crystal, case, theory, remark, result
gaseous W(CO)(NH3), name: ammine(carbonyl)tungsten, ωB97M-V//ωB97X-D3(BJ), not checked against measurements; spin-contaminated, EA (vertical) 0.24 eV; adiabatic EA 0.42 eV; VDE of the anion 0.55 eV
cyclo[CH(O)CH2CH2CHCHCH2CH2CH]* + O* → cyclo[CCH2CH2CH(O)CHCH2CH2CH]* + OH* on Rh(111), -, rev-vdW-DF2, not checked against measurements, reaction energy for separately adsorbed reactants and products -0.16 eV
a-In–Ga–Zn–O with cation ratio In:Ga:Zn = 4:1:1, "O atom (bonded to 2 In, 1 Ga and 1 Zn; 2.70 Å from the defect) at interstitial H (charge +1; as a hydroxyl; nearest metals Zn at 2.4 Å, In at 2.5 Å, In at 2.6 Å, In at 2.7 Å and In at 2.7 Å)", LAK on r2SCAN geometries, such values missed their lab check; a learned potential made the glass, ¹⁷O quadrupolar coupling constant C_Q -2.10 MHz
molybdenum disilicide, "[1-11]-oriented step edge on the (110) face, C11b structure, unreconstructed, one layer high, from the vicinal (3 2 -1) surface with terraces 9.8 Å wide, second lowest-energy edge termination in PBEsol at midway chemical potentials, whose least coordinated atom is Si with 5 neighbours, with 1 more Si atom per period than the crystal and its terraces would have", LDA on rescaled PBEsol geometries, the same calculation in r2SCAN+rVV10 missed its lab check, E_step per period (μ halfway between the pure-element limits) 790 meV; ledge energy per unit length at the centre of the chemical potential window set by the pure elements 175.5 meV/Å; step formation energy per period in the Mo-rich limit (μ_Mo of pure Mo) 1226 meV; step formation energy per period in the Si-rich limit (μ_Si of pure Si) 354 meV